DFT results

crystal	symmetry	case	theory	remark	result	measured
tetragonal GaRhLa	P4/nmm	(100) facet, 10.7 Å film	LDA	-	vacuum work function 3.45 eV	-
rhombohedral BiRhMg2O6	R3	neutral Mg vacancy defect (site 2 of 2), 40-atom cell, from the pure elements	r²SCAN+SOC	doubtful: it includes the strain energy of another functional's geometry	formation energy E_f 7.16 eV	-
trigonal Al3GaAs2Sb2	P3m1	(11-20) facet, 10.4 Å film	MS1	-	CBM depth below vacuum 3.83 eV	-
trigonal TlPdY	P31m	neutral Y antisite on the Pd site (next to 3 Tl and 6 Y), 27-atom cell	TM	-	density of states within about 0.4 eV of the Fermi energy 0.618 states/eV per atom	-
tetragonal Ti3NbHfC5	I4mm	-	r2SCAN	-	density of states within about 0.2 eV of the Fermi energy 0.210 states/eV per atom	-
orthorhombic GaAl3V8	Immm	-	PET-MAD-S 1.6 (machine-learned potential)	-	polycrystalline shear modulus in the Voigt-Reuss-Hill approximation 67.85 GPa; E_VRH 176.5 GPa; highest Gamma-point phonon wavenumber of the calculated cell 354.8 cm⁻¹; mixing enthalpy with respect to I4/mmm V2Ga and I4/mmm V2Al -0.861 meV per atom; polycrystalline Poisson's ratio ν (Hill average) 0.300; polycrystalline P-wave velocity 6.556 km s⁻¹	-
trigonal GaAl2In3As3Sb3	P31m	-	PBEsol	-	polycrystalline shear modulus in the Voigt-Reuss-Hill approximation 26.42 GPa; E_VRH 68.11 GPa; highest Gamma-point phonon wavenumber of the calculated cell 336.1 cm⁻¹; mixing enthalpy with respect to P3m1 InGaAsSb and P3m1 InAlAsSb 0.766 meV per atom; polycrystalline Poisson's ratio ν (Hill average) 0.289; Vickers hardness (empirical model) 3.989 GPa	-
monoclinic Zn5Au2Pd	C2/m	Ni at the Pd position, 1 in 4	N12	doubtful: it includes the strain energy of another functional's geometry	substitution energy 0.76 eV	-
rhombohedral RhMg2Sr	R3m	Cd at the Mg position (site 1 of 2), 1 in 16	HSE06	-	substitution energy -0.19 eV	-
Rb3NaW2O8	P-3m1	Ta substituting for W, 1 in 6	r²SCAN+rVV10	-	substitution energy 1.42 eV	-
Pt2AuAg8	C2/m	(001) surface, 12.2 Å film	r2SCAN	-	surface energy per unit area 1.44 J/m²	-
orthorhombic Ga4BaO7	Pmn21	Pb at the Ga position (site 2 of 2), 1 in 16	r2SCAN	-	substitution energy 3.79 eV	-
orthorhombic Cu2CaO3	Pmmn	F at the O position (4-fold site), 1 in 24	HSE06	doubtful: the cells may differ in a second way, such as a distortion that only some of them made, so their differences needn't come from the stated change	substitution energy -1.85 eV	-
monoclinic CdMgSSe	Cm	(010) facet, 6.3 Å film	r2SCAN	-	CBM depth below vacuum 3.43 eV	-
tetragonal PtRh	P4/nmm	neutral Rh antisite on the Pt site, 32-atom cell	v2-sregTM	-	density of states within about 0.4 eV of the Fermi energy 1.488 states/eV per atom	-
cubic Co3Cr	Pm-3m	-	MEAM (force field)	-	polycrystalline shear modulus in the Voigt-Reuss-Hill approximation 76.20 GPa; E_VRH 203.3 GPa; elastic stiffness c11 284.3 GPa; elastic stiffness c12 163.8 GPa; elastic stiffness c44 89.17 GPa; polycrystalline Poisson's ratio ν (Hill average) 0.334	-
orthorhombic Ga2Ta4N	Pbam	(100) facet, 10.8 Å film	r²SCAN+SOC	doubtful: it includes the strain energy of another functional's geometry	surface energy per unit area 2.81 J/m²	-
trigonal Mo2WS3Se3	P3m1	-	PBE0-1/3	-	computed width of the largest electronic gap close to E_F 2.055 eV; computed energy gap between occupied and unoccupied states 2.055 eV	-
tetragonal Ga6ZnMg	P4/mmm	Sn at the Ga position (next to 8 Ga, 2 Mg and 2 Zn), 1 in 24	HSE06	-	density of states within about 0.4 eV of the Fermi energy 0.318 states/eV per atom	-
trigonal MnBaP2S8	P-3	-	PBEsol+U	-	max. atomic spin moment m_s 3.762 μ_B	-
MgIrZn2	I4/mmm	(100) surface, 5.7 Å film	r2SCAN	-	surface energy per unit area 1.60 J/m²	-
trigonal W6V2CN7	P3m1	-	r2SCAN	-	formation energy from the elements -0.52 eV per atom	-
orthorhombic Sn4AuSb3	Pmn21	Li at the Sn position (site 1 of 3), 1 in 16	r2SCAN	-	density of states within about 0.4 eV of the Fermi energy 0.187 states/eV per atom	-
tetragonal Cu6Ca2P5	I4/mmm	-	r2SCAN	-	unit cell dimension a 3.991 Å; c 24.45 Å	a = 4.015, c = 24.657 Å